Simulation summary

| Compound | Case | Theory | Remark | Result |
|---|---|---|---|---|
| a (100) superlattice of rutile TiO2 and SiO2 | 2 and 1 cation planes in turn, stress-free, space group Pnnm, the ideal rutile cell's axes, single domain at 0 K and fixed strain | GGA-PBEsol | the same calculation in r2SCAN+rVV10 missed its lab check; undoped rutile TiO2 comes out much too soft | ⟨ε_s⟩ 57.7; static k value (out of plane) 32.2; static dielectric constant along a 32.2; zero-frequency dielectric constant for E ∥ b 28.2; zero-frequency relative permittivity for E ∥ c 113 |
| perovskite LaScO3 | (001) film at +1% biaxial strain, space group P21/m, pseudocubic axes a ≤ b, single domain at 0 K and fixed strain | r2SCAN+rVV10 with PBEsol's Born charges and ε∞ | not checked against measurements | ⟨ε_s⟩ 31.3; static dielectric constant perpendicular to the film 28.9; static dielectric constant along a 32.4; zero-frequency dielectric constant for E ∥ b 32.7; zero-frequency relative permittivity for E ∥ c 28.8 |